{"formula": "GaAlBAs3", "sg": "#156", "xc": "SevenNet-0 (machine-learned potential)", "formation energy [eV/atom]": -0.1}
{"formula": "MnRuPtPd", "sg": "Pmmm", "xc": "LDA", "remark": "not the ground state", "volume [Å³/atom]": 13}